Computed values

a-Sc2O3-HfO2-Al2O3 (molar ratio 36:56.1:7.9) / r2SCAN (remark: a learned potential made the glass) / static dielectric constant 19.5
amorphous Zr58Hf42 oxynitride with 20% N / r2SCAN (remark: a learned potential made the glass) / static dielectric constant 23.8
a-Al2O3-HfO2-Y2O3 (molar ratio 37.6:49.6:12.8) / r2SCAN (remark: a learned potential made the glass) / static dielectric constant 14.3
a-In2O3-SnO2-ZrO2-ZnO (molar ratio 50.4:25.6:15:9) / r2SCAN (remark: a learned potential made the glass) / static dielectric constant 16.2